r²SCAN run on alpha-Al2O3, pair made of aluminum-site hafnium and oxygen-site chlorine (Hf_Al–Cl_O), most stable geometry for each charge state (remark: the supercell may bias an open shell's anisotropy; not checked against measurements) finished: algebraically smallest eigenvalue of Pij, the elastic dipole tensor, in the +1 charge state with EF at the valence-band edge (positive if the crystal expands) = 27.4 eV, intermediate principal value of the force dipole tensor (elastic dipole, positive for dilation of the crystal) in the +1 charge state, EF at the valence band top = 36.3 eV, largest principal value of the elastic dipole tensor in charge state +1 with the Fermi level at the VBM (positive for lattice expansion) = 41.9 eV
r²SCAN run on monoclinic HfO2 (space group P21/c, no. 14), pair made of hafnium-site tantalum and hafnium-site magnesium (Ta_Hf–Mg_Hf), most stable geometry for each charge state (remark: the supercell may bias an open shell's anisotropy; not checked against measurements) finished: algebraically smallest eigenvalue of Pij, the elastic dipole tensor, in the -2 charge state with EF at the valence-band edge (positive if the crystal expands) = -6.5 eV, intermediate principal value of the force dipole tensor (elastic dipole, positive for dilation of the crystal) in the -2 charge state, EF at the valence band top = -1.8 eV, largest principal value of the elastic dipole tensor in charge state -2 with the Fermi level at the VBM (positive for lattice expansion) = 5.4 eV
HSE06 run on zircon-type HfSiO4, pair made of silicon-site phosphorus and silicon-site phosphorus (P_Si–P_Si), most stable geometry for each charge state (remark: the pair may not be bound; not checked against measurements) finished: algebraically smallest eigenvalue of Pij, the elastic dipole tensor, in the -2 charge state with EF at the valence-band edge (positive if the crystal expands) = 5.0 eV, intermediate principal value of the force dipole tensor (elastic dipole, positive for dilation of the crystal) in the -2 charge state, EF at the valence band top = 16.8 eV, largest principal value of the elastic dipole tensor in charge state -2 with the Fermi level at the VBM (positive for lattice expansion) = 18.4 eV
r²SCAN run on cubic C (space group Fd-3m, no. 227), pair made of tin at a substitutional site and beryllium at a substitutional site (Sn_C–Be_C), most stable geometry for each charge state finished: algebraically smallest eigenvalue of Pij, the elastic dipole tensor, in the -1 charge state with EF at the valence-band edge (positive if the crystal expands) = 37.9 eV, intermediate principal value of the force dipole tensor (elastic dipole, positive for dilation of the crystal) in the -1 charge state, EF at the valence band top = 58.3 eV, largest principal value of the elastic dipole tensor in charge state -1 with the Fermi level at the VBM (positive for lattice expansion) = 58.3 eV